LDA gives orthorhombic Mg<sub>6</sub>SiSnGe in Imm2 (remark: doubtful: it includes the strain energy of another functional's geometry) an energy of mixing from Mg6SiGe2 and Mg6SiSn2 in the Immm structure of 6.282 meV/atom.